DFT results

r²SCAN gives the (110) surface of L12 Rh$_3$Zr a surface energy of 2.45 J/m².

r²SCAN gives the (331) surface of Zn$_7$CdSe$_8$ (space group F-43m) a surface energy of 0.54 J/m².

r²SCAN gives the (001) surface of Sr3Sc2N4 (space group Pnna) a surface energy of 0.72 J/m².

r2SCAN+rVV10 predicts that the (01-11) surface of Li12Ni9Al26Si (space group P-3m1) (no spin) has a surface energy of 1.23 J/m².

r²SCAN gives the (010) surface of Zn23Cr7HfGeN32 (space group Cm) (no spin) a surface energy of 1.85 J/m².

r2SCAN+rVV10 gives the (110) surface of CdSnBi2 (space group I-42d) a surface energy of 0.44 J/m².

r²SCAN gives the (061) surface of PtCo (space group Cmcm) a surface energy of 1.96 J/m².

r2SCAN+rVV10 gives the (10-12) surface of TbYB4 (space group P6/mmm) a surface energy of 2.03 J/m².

r²SCAN predicts that the (010) surface of Na$_4$TeO$_5$ (space group P-1) has a surface energy of 0.70 J/m².

r²SCAN predicts that the (30-1) surface of Nb$_2$TaO$_6$ (space group P2$_1$/c) has a surface energy of 0.97 J/m².

r²SCAN predicts that the (201) surface of Ag$_{35}$La (space group P4/mmm) has a surface energy of 0.92 J/m².

r²SCAN gives the (321) surface of MnFe4Si3 (space group Im-3m) a surface energy of 2.33 J/m².

r²SCAN gives the (210) surface of RhPO$_4$ (space group Pnma) (remark: may be polar) a surface energy of 1.34 J/m².

r²SCAN predicts that the (21-30) surface of AlCu$_3$LiSbO$_6$ (space group P-6c2) (remark: may be polar) has a surface energy of 1.10 J/m².

r²SCAN predicts that the (0001) surface of Zr2Pt2N (space group P-3m1) has a surface energy of 1.19 J/m².

r²SCAN predicts that the (111) surface of Sn$_7$Pt$_4$Mg (space group P-43m) has a surface energy of 0.68 J/m².

r²SCAN gives the (105) surface of tetragonal Zn$_2$BaAs$_2$ a surface energy of 0.53 J/m².

r²SCAN predicts that the (11-2) surface of V$_4$TlSe$_6$S$_2$ (space group Cm) has a surface energy of 0.17 J/m².

r²SCAN gives the (10-12) surface of Pt2ZrAl (space group P63/mmc) a surface energy of 1.96 J/m².

r²SCAN predicts that the (110) surface of ZrSiO (space group Cmcm) has a surface energy of 1.10 J/m².

r²SCAN predicts that the (310) surface of Au$_4$Ag (space group I4/m) has a surface energy of 1.04 J/m².

r2SCAN+rVV10 predicts that the (110) surface of Be$_2$TeSe (space group Pca2$_1$) has a surface energy of 0.63 J/m².

r²SCAN gives the (131) surface of Lu$_2$BaO$_4$ (space group Cmcm) a surface energy of 0.98 J/m².

r²SCAN gives the (0001) surface of δ-Al$_3$Ni$_2$ (nonmagnetic calculation) a surface energy of 1.86 J/m².